First-principles data

We ran r2SCAN ΔSCF on r2SCAN+rVV10 geometries on a surface Mo atom (bonded to 2 O and 10 Mo, and to O of the adsorbate; 1.1 Å below the adsorbate-free surface's top heavy atom) beside intact adsorbed tBuCOOH on Mo(110) with one threefold-site O atom per two top-layer Mo atoms (2×1 periodicity) (at a coverage of 0.89/nm²) (remark: its lab check passed, but had no case like this) and found that its Mo 3d5/2 core-electron binding energy (CEBE) from E_F on a scale anchored to one measured line is 228.39 eV, its binding energy offset of the molybdenum 3d5/2 photoemission peak from the substrate's own peak is 0.50 eV, its initial-state component of the Mo 3d5/2 binding energy shift with respect to the substrate line is 0.58 eV and its final-state component of the Mo 3d5/2 CLS (referenced to the substrate line) is -0.08 eV.